Simulation summary

Q: What does DFT-HSE06 give for ordered Ca₀.₅Sr₀.₅TiO₃ (P4/mmm)?
A: The calculated band gap is 3.26 eV.